a-InGaZnO4 (low density, 5.53 g/cc), Zn atom (bonded to 4 O at 1.89 to 2.06 Å), defect-free, quenched sample 3 / LAK on r2SCAN geometries (remark: such values missed their lab check; a learned potential made the glass) / ⁶⁷Zn quadrupolar coupling constant C_Q: -26.2 MHz
Os [P63/mmc], free-standing 0.81 nm diameter [2-1-10] nanowire, 10 atoms per repeat / r²SCAN (remark: magnetic here, unlike the bulk, perhaps spuriously; functionals differ widely on its moments; its moments gain little, and may vanish with more k-points) / DOS at E_F: 0.996 states/(eV atom)
a shorted capacitor of polar (Pca21) ZrO2 (001) between Ta(110) electrodes, 8 cation planes thick, bcc Ta strained to fit the film, abrupt single-domain model, polarization counted from cubic fluorite / RPBE on r2SCAN+rVV10 geometries (remark: not checked against measurements) / out-of-plane electric field E_z inside the film (negative if antiparallel to P): 1.1 MV/cm
tetragonal polymorph of HfO2 (P42/nmc) with 6.25% of its cation sites taken by La and 6.25% by Ta, stress-free, one quasi-random Hf28La2Ta2O64 cell / HSE (remark: the same calculation in r2SCAN+rVV10 missed its lab check; the tetragonal cell is distorted, and is tetragonal only on average) / one third of the trace of the static dielectric tensor at fixed strain: 32.4 / lowest principal low-frequency permittivity at constant strain, electronic plus ionic: 20.6 / intermediate principal static κ at fixed strain: 36.5 / maximum principal value of the clamped static dielectric tensor (constant strain): 40.2
BN(CH3)2 on Mo(321) / rev-vdW-DF2 / shortest B–Mo bond length between adsorbate and surface: 2.26 angstrom / shortest N–Mo bond length between adsorbate and surface: 2.30 angstrom / intra-adsorbate B–N bond length: 1.50 angstrom / d_max(N-C) within the adsorbate: 1.48 angstrom
GaN [P63mc], Mg on Ga's site at the I1 stacking fault on (0001), charge -1 / HSE06 on r2SCAN geometries (remark: not checked against measurements) / dopant segregation energy at the site closest to the fault plane, taken from the side of the polar fault with the lower dopant energy, negative values meaning segregation is favored: 0.085 eV / dopant segregation energy at the most favorable site near the fault, taken from the side of the polar fault with the lower dopant energy, negative values meaning segregation is favored: -0.003 eV
scission of RhF6* into RhF5* and F* on Si-terminated MnP-type RhSi(011) (cell axes ordered b < a < c) / optB88-vdW//rev-vdW-DF2 (remark: the same calculation in rev-vdW-DF2 missed its lab check; it probably has a faster way to split) / forward barrier E_a,fwd, referenced to the adsorbed reactant: 0.18 eV / energy of the activated complex relative to the reactant in the gas phase: -6.41 eV
silicon (Si), Vac_Si–As_Si complex, charge 0, spin 1/2, about Cs symmetry, nucleus: Si with 4 Si at 2.34 to 2.38 Å, 5.91 Å from the atom with the most spin, mean of 2 alike / DD-PBE0 on HSE06 geometries (remark: the isotropic part lacks core polarization) / Si-29 contact hyperfine constant: -15.8 MHz / silicon-29 dipolar hyperfine coupling constant (A∥ − A_iso)/2: -3.32 MHz
1,3-diisopropyltriazene adsorbed on bare Cu(111), coverage 0.67 per nm², intact / r2SCAN+rVV10 / shortest bond from adsorbate N to surface Cu: 2.02 angstrom / largest change in N-N bond length on adsorption: -0.049 angstrom / largest change in C-N bond length on adsorption: 0.027 angstrom / largest change in N-H bond length on adsorption: 0.020 angstrom
amorphous indium-zinc oxide (1:1 In:Zn), hydroxyl's O at interstitial H (charge +1) / r2SCAN with a full core hole (remark: such values missed their lab check; a learned potential made the glass; some sites aren't minima in HSE06; most sites include a lasting rearrangement of the glass) / mean O K-edge XAS centroid shift for the 3 sites bonded to 1 In and 2 Zn, relative to the same atom in the defect-free structure: 1.03 eV / shift of the centroid of the O K-edge absorption (relative to the same atom without the defect, mean over the 3 sites where it's bonded to 3 Zn): 0.90 eV
intermediate in the aqueous cleavage of the Si-O bond of Si(OH)3-OSiH3 (a cluster model of SiO2) by water, 1 further explicit water, in pure water, associative path; at this point: adduct / ωB97M-V/SMD//B3LYP-D4 / Wiberg bond index of the Si–O bond to the leaving group: 0.57 / q_IAO(central Si): 1.89 e / leaving O atom charge (IAO): -1.05 e
substrate-free ZrO2 film 6 cation layers thick, cut parallel to the (010) plane of the monoclinic P21/c crystal, with 1 HF taken up on each face per 27 Å² cell / PBEsol on r2SCAN+rVV10 geometries (remark: not checked against measurements; sensitive to the arrangement of H) / absolute difference in E_vac between the top and bottom surfaces: 0.00 eV